At the GGA-PBEsol level, trigonal WMoN₂(112̄0) surface [P3m1] (4.4 Å film) shows a vacuum work function of 3.7 eV. At the r²SCAN level, a 2D sheet of monoclinic NbW₂S₆ [Cm] (1 layer) shows a vacuum work function of 5.9 eV. At the GGA-PBEsol level, hexagonal NiFe(112̄0) surface [P6̄m2] (3.7 Å film) shows a vacuum work function of 4.4 eV. At the revPBE level, rhombohedral RuIr(112̄0) surface [R3̄m] (8.1 Å film) shows a vacuum work function of 4.4 eV. At the GGA-PBE level, rutile-type WO₂(001) surface (5.4 Å film) shows a vacuum work function of 3.8 eV. In the lab, WO2 (P21/c) shows a work function of 4.95 eV. According to GGA-PBEsol, orthorhombic TaNbSb₂(010) surface [Imm2] (9.3 Å film) has a vacuum work function of 4.6 eV. At the DFT-LDA level, the (001) surface of ruthenarsenite (RuAs) (12.7 Å film) shows a vacuum work function of 5.1 eV. At the DFT-LDA level, the (010) surface of W3MoSi8 [Cmmm] (11.8 Å film) shows a vacuum work function of 4.6 eV. According to r2SCAN+SOC, orthorhombic AgCuIn₄(110) surface [Cmme] (9.4 Å film) has a vacuum work function of 4.1 eV. According to GGA-PBE, orthorhombic AuCuSn₈(010) surface [C222] (5.9 Å film) has a vacuum work function of 3.7 eV. At the r²SCAN level, monoclinic HfTa₂NbC₄(010) surface [C2/m] (6.3 Å film) shows a vacuum work function of 3.9 eV. At the DFT-LDA level, monoclinic PtPdGeSi(010) surface [P2₁/m] (7.2 Å film) shows a vacuum work function of 5.0 eV.